Computed values

amorphous indium gallium zinc oxide with an atomic ratio of In:Ga:Zn = 3:1:1, O atom (bonded to 3 In and 1 Zn at 2.01 to 2.27 Å), defect-free, melt-quenched sample 2
functional: LAK on r2SCAN geometries
remark: such values missed their lab check; a learned potential made the glass
NQCC C_Q for ¹⁷O: -1.39 MHz

In-Zn-O in the amorphous phase (In:Zn at. ratio 2:1), O atom (bonded to 4 In; 3.95 Å from the defect) at interstitial H (charge +1; as a hydroxyl; nearest metals Zn at 2.3 Å, In at 2.6 Å, In at 2.7 Å, In at 2.8 Å and In at 2.8 Å)
functional: HSE06 on r2SCAN geometries
remark: such values missed their lab check; a learned potential made the glass
NQCC C_Q for ¹⁷O: 3.04 MHz

In-Ga-O in the amorphous phase (In:Ga at. ratio 1:2), O atom (bonded to 2 In and 1 Ga; 2.96 Å from the defect) at an O vacancy (charge 0; the missing O was bonded to 4 In; nearest metals In at 1.9 Å, In at 2.1 Å, In at 2.2 Å, Ga at 3.3 Å and In at 3.6 Å)
functional: r2SCAN
remark: such values missed their lab check; a learned potential made the glass
NQCC C_Q for ¹⁷O: 3.90 MHz
electric field gradient asymmetry parameter: 0.65

low-density a-InGaZnO4 (ρ = 5.53 g/cm³), O atom (bonded to 1 In, 1 Ga and 1 Zn; 3.36 Å from the defect) at interstitial H (charge -1; as a hydroxyl; nearest metals Zn at 2.6 Å, In at 2.8 Å, Ga at 2.9 Å, Ga at 2.9 Å and In at 3.1 Å)
functional: r2SCAN
remark: such values missed their lab check; a learned potential made the glass; it may ionize in a larger cell; metals trap two of the electrons, and in HSE06 such forms are almost never as stable as charge +1
NQCC C_Q for ¹⁷O: 5.75 MHz
electric field gradient asymmetry parameter: 0.30

amorphous indium gallium zinc oxide with an atomic ratio of In:Ga:Zn = 4:1:1, O atom (bonded to 2 In and 1 Ga; to 2 In, 1 Ga and 1 Zn without the defect; 2.45 Å from the defect) at an O vacancy (charge +2; the missing O was bonded to 3 In and 1 Ga; nearest metals In at 2.2 Å, In at 2.3 Å, In at 2.4 Å, Ga at 2.4 Å and In at 3.1 Å)
functional: r2SCAN
remark: such values missed their lab check; a learned potential made the glass
NQCC C_Q for ¹⁷O: 4.82 MHz
electric field gradient asymmetry parameter: 0.23

amorphous indium gallium zinc oxide with an atomic ratio of In:Ga:Zn = 1:1:2, O atom (bonded to 1 In, 1 Ga and 2 Zn; 2.57 Å from the defect) at an O vacancy holding one H (charge -1; as H on metal; the missing O was bonded to 1 In, 1 Ga and 2 Zn; nearest metals Zn at 1.9 Å, Zn at 1.9 Å, In at 2.5 Å, Ga at 2.9 Å and In at 3.4 Å)
functional: r2SCAN
remark: such values missed their lab check; a learned potential made the glass; it may ionize in a larger cell; metals trap two of the electrons, and in HSE06 such forms are almost never as stable as charge +1; includes a lasting rearrangement of the glass
NQCC C_Q for ¹⁷O: 2.44 MHz
electric field gradient asymmetry parameter: 0.61

amorphous indium gallium zinc oxide with an atomic ratio of In:Ga:Zn = 1:3:6, O atom (bonded to 1 In, 1 Ga and 1 Zn; 3.93 Å from the defect) at interstitial H (charge -1; as a hydroxyl; nearest metals Zn at 2.4 Å, Zn at 2.4 Å, Zn at 2.6 Å, Ga at 2.7 Å and Ga at 2.8 Å)
functional: HSE06 on r2SCAN geometries
remark: such values missed their lab check; a learned potential made the glass; metals trap two of the electrons, and in HSE06 such forms are almost never as stable as charge +1; includes a lasting rearrangement of the glass
NQCC C_Q for ¹⁷O: 5.38 MHz

amorphous indium gallium zinc oxide with an atomic ratio of In:Ga:Zn = 2:3:1, O atom (bonded to 1 In and 2 Ga; 2.82 Å from the defect) at an O vacancy holding one H (charge -1; as H on metal; the missing O was bonded to 2 In, 1 Ga and 1 Zn; nearest metals In at 1.5 Å, In at 1.8 Å, In at 2.6 Å, In at 2.8 Å and Ga at 3.4 Å)
functional: HSE06 on r2SCAN geometries
remark: such values missed their lab check; a learned potential made the glass; metals trap two of the electrons, and in HSE06 such forms are almost never as stable as charge +1
NQCC C_Q for ¹⁷O: 5.03 MHz

amorphous In-Ga-Zn oxide (In:Ga:Zn = 4:2:3), O atom (bonded to 2 In and 2 Ga; 2.92 Å from the defect) at an O vacancy (charge 0; the missing O was bonded to 3 In and 1 Zn; nearest metals In at 1.9 Å, In at 2.2 Å, Zn at 2.3 Å, In at 2.3 Å and Zn at 3.2 Å)
functional: HSE06 on r2SCAN geometries
remark: such values missed their lab check; a learned potential made the glass; it may ionize in a larger cell
NQCC C_Q for ¹⁷O: 2.54 MHz

In-Zn-O in the amorphous phase (In:Zn at. ratio 1:1), O atom (bonded to 3 In and 1 Zn; 3.82 Å from the defect) at interstitial H (charge +1; as a hydroxyl; nearest metals In at 2.3 Å, Zn at 2.5 Å, In at 2.6 Å, In at 2.6 Å and In at 2.9 Å)
functional: HSE06 on r2SCAN geometries
remark: such values missed their lab check; a learned potential made the glass
NQCC C_Q for ¹⁷O: -2.30 MHz

In-Zn-O in the amorphous phase (In:Zn at. ratio 1:5), O atom (bonded to 1 In and 3 Zn; 3.94 Å from the defect) at an O vacancy (charge 0; the missing O was bonded to 3 In; nearest metals In at 1.8 Å, In at 1.9 Å, In at 2.3 Å, Zn at 3.1 Å and Zn at 3.2 Å)
functional: r2SCAN
remark: such values missed their lab check; a learned potential made the glass
NQCC C_Q for ¹⁷O: -2.72 MHz
electric field gradient asymmetry parameter: 0.75

In-Ga-O in the amorphous phase (In:Ga at. ratio 1:1), O atom (bonded to 2 In and 1 Ga at 1.84 to 2.20 Å) (the lower in coupling of 2 such), defect-free, melt-quenched sample 2
functional: HSE06 on r2SCAN geometries
remark: such values missed their lab check; a learned potential made the glass
NQCC C_Q for ¹⁷O: 5.03 MHz

amorphous indium gallium zinc oxide with an atomic ratio of In:Ga:Zn = 3:1:2, O atom (bonded to 3 In and 1 Ga; 2.48 Å from the defect) at interstitial H (charge -1; as H on metal; nearest metals Ga at 1.8 Å, In at 1.8 Å, Zn at 2.9 Å, In at 3.0 Å and In at 3.3 Å)
functional: LAK on r2SCAN geometries
remark: such values missed their lab check; a learned potential made the glass; usually not the lowest form at this charge
NQCC C_Q for ¹⁷O: -2.25 MHz

amorphous indium gallium zinc oxide with an atomic ratio of In:Ga:Zn = 2:1:1, O atom (bonded to 3 In and 1 Zn; to 2 In and 1 Zn without the defect; 3.45 Å from the defect) at interstitial H (charge -1; as a hydroxyl; nearest metals In at 2.6 Å, Zn at 2.6 Å, In at 2.6 Å, In at 2.6 Å and Zn at 2.7 Å)
functional: r2SCAN
remark: such values missed their lab check; a learned potential made the glass; it may ionize in a larger cell; metals trap two of the electrons, and in HSE06 such forms are almost never as stable as charge +1
NQCC C_Q for ¹⁷O: 1.53 MHz
electric field gradient asymmetry parameter: 0.52

In-Ga-O in the amorphous phase (In:Ga at. ratio 2:1), O atom (of a hydroxyl; neighbours Ga at 1.92 Å (which has 5 O), In at 2.11 Å (6 O); H at 0.967 Å; 0.97 Å from the defect) at interstitial H (charge -1; as a hydroxyl; nearest metals Ga at 2.4 Å, In at 2.6 Å, In at 2.6 Å, Ga at 2.8 Å and In at 2.9 Å)
functional: LAK on r2SCAN geometries
remark: such values missed their lab check; a learned potential made the glass; metals trap two of the electrons, and in HSE06 such forms are almost never as stable as charge +1
NQCC C_Q for ¹⁷O: -7.15 MHz
electric field gradient asymmetry parameter: 0.68

amorphous In-Ga-Zn oxide (In:Ga:Zn = 3:2:1), O atom (bonded to 2 Ga and 1 Zn; 3.59 Å from the defect) at interstitial H (charge +1; as a hydroxyl; nearest metals Ga at 2.4 Å, In at 2.6 Å, Zn at 2.6 Å, Ga at 2.8 Å and In at 3.1 Å)
functional: r2SCAN
remark: such values missed their lab check; a learned potential made the glass
NQCC C_Q for ¹⁷O: 4.27 MHz
electric field gradient asymmetry parameter: 0.81